Computed values

- tetragonal HfIr4Al3 (space group P4/mmm, tetragonal), neutral antisite Al on the Hf sublattice (Al_Hf), 32-atom host supercell, chemical potentials taken from the elemental phases: PBEsol formation energy 0.47 eV
- hexagonal HfCuZn(10-10) surface (space group P-62m, hexagonal), slab thickness = 17.5 Å: PBEsol surface energy 2.38 J/m²
- rutile HfO2 (space group P42/mnm, tetragonal): r2SCAN lattice constant a 4.817 Å, lattice constant c 3.206 Å
- Li2SeI6 (space group R-3), sheet, 3 layers: PBEsol+D3(BJ) electron affinity 4.49 eV
- CsTlBr2 (space group R-3m), neutral Cs vacancy, 28-atom cell, from the pure elements: MACE-MPA-0 (machine-learned potential) formation energy 2.98 eV
- orthorhombic BiSbSe3 (space group Pmn21, orthorhombic), two-dimensional structure, 1-layer-thick film: rVV10 (remark: doubtful) electron affinity 4.64 eV
- rhombohedral YRh2PdGa4 (space group R-3m, rhombohedral), neutral Pd-site vacancy (V_Pd), supercell size: 32 atoms: r²SCAN+D3(BJ) density of states within about 0.4 eV of the Fermi level 0.438 states/eV per atom
- cubic Ta6CrGa (space group Pm-3, cubic): PBEsol density of states within about 0.4 eV of the Fermi level 0.796 states/eV per atom, spin polarisation near the Fermi level -10.93 %, shear modulus (Hill average) 94.07 GPa, Young's modulus (Hill average) 244.2 GPa, elastic constant C11 374.4 GPa, elastic constant C12 114.5 GPa
- orthorhombic Li4CuNBr2 (space group Immm, orthorhombic): HSE06 calculated smallest direct gap 2.422 eV
- AlCl3, Sn substituting for Al in a sheet, 1 in 8: mBEEF (remark: doubtful: it includes the strain energy of another functional's geometry) substitution energy 3.42 eV
- Sn3C2Si7 (space group Cm): r2SCAN calculated band gap 0.00 eV
- monoclinic Ge3Si (space group P21/m, monoclinic), neutral Si-site vacancy (V_Si), biaxial ε_∥ = +2% in (001) ∥ {10-10}_hex of the parent lattice, cell size 32 atoms: PBEsol calculated gap between filled and empty levels 0.000 eV
- monoclinic Hf2ZrSn2S10 (space group Cm, monoclinic), two-dimensional structure, N = 2 layers: HSE06+D3(BJ) electron affinity 5.61 eV
- monoclinic Al4PAsSb2 (space group Cm, monoclinic): HSE06 volume 25.2 Å³ per atom
- hexagonal Ti4Ir3 (space group P63/m, hexagonal), neutral antisite Ir on the Ti sublattice (Ir_Ti) (next to 5 Ir and 7 Ti), supercell size: 28 atoms: r2SCAN mean outward shift of the defect site's first shell of neighbours -0.037 Å, largest shift of a host atom 0.268 Å
- orthorhombic CuPS(010) surface (space group Pnma, orthorhombic), slab thickness = 8.8 Å: HSE06 (remark: doubtful: it includes the strain energy of another functional's geometry) surface energy 0.54 J/m²
- fluorite-type PtSn2, Zn incorporated on the Pt sublattice (Zn_Pt), 1 in every 8 substituted: vdW-DF-C09 (remark: doubtful: it includes the strain energy of another functional's geometry) substitution energy 1.59 eV
- tetragonal LiO2Cl (space group P42/ncm, tetragonal), two-dimensional structure, N = 2 layers: r2SCAN electron affinity 1.76 eV
- rhombohedral In5Ga2As2Sb5 (space group R3m, rhombohedral), neutral In-site vacancy (V_In) (site 4 of 5), 42-atom host supercell, chemical potentials taken from the elemental phases: r2SCAN formation energy 2.51 eV
- monoclinic Ca2CdI6 (space group C2/m, monoclinic): HISS calculated band gap 3.95 eV
- monoclinic LaCu2F6 (space group C2/m, monoclinic): PBEsol density of states within about 0.2 eV of the Fermi level 0.304 states/eV per atom, spin polarisation near the Fermi level -100 %, largest spin moment on one atom 0.411 μB
- cubic KTaO3, As incorporated on the Ta sublattice (As_Ta), 1 in every 8 substituted: r2SCAN lattice constant a 3.965 Å, mean distance from the doped site to its 6 nearest neighbours 1.908 Å, change in volume per atom -2.267 %
- hexagonal YCuIn (space group P-62m, hexagonal): mBEEF density of states within about 0.4 eV of the Fermi level 0.483 states/eV per atom
- In5P4Sb, thin film exposing the (010) face, t_film ≈ 11 Å, surface ∥ parent {110}_cubic: HSE06 electron affinity 3.99 eV
- triclinic Pb7S2Se3Te2 (space group P-1, triclinic): HSE06 calculated widest gap near the Fermi level 0.912 eV, calculated gap between filled and empty levels 0.912 eV
- Cu2ZnSnSe4 (space group I-42m): HSE06 calculated gap between filled and empty levels 0.750 eV
- tetragonal LaPd2Al4Si (space group P4/nmm, tetragonal), Cu incorporated on the Pd sublattice (Cu_Pd) (5-fold site), 1 in every 8 substituted: r²SCAN+D3(BJ)-ATM density of states within about 0.4 eV of the Fermi level 0.327 states/eV per atom
- trigonal Zr4S2Se5Te (space group P3m1, trigonal), Sb incorporated on the Te sublattice (Sb_Te), 1 in every 4 substituted: rVV10 density of states within about 0.4 eV of the Fermi level 0.238 states/eV per atom
- In4P3As (space group P3m1), (11-20) surface, 10.5 Å film: HSE06 ionization energy 5.61 eV
- Mn5Fe, thin film exposing the (010) face, with a thickness of about 11 Å: PBEsol (remark: doubtful) calculated band gap 0.00 eV
- monoclinic Ge2Sb4S3Te5 (space group Cm, monoclinic), P incorporated on the S sublattice (P_S) (site 1 of 3), 1 in every 9 substituted: LDA calculated widest gap near the Fermi level 0.219 eV, calculated gap between filled and empty levels 0.000 eV
- Sr3Pt4Al4 (space group I-42m), Ge substituting for Al, 1 in 12: AM05 density of states within about 0.4 eV of the Fermi level 0.424 states/eV per atom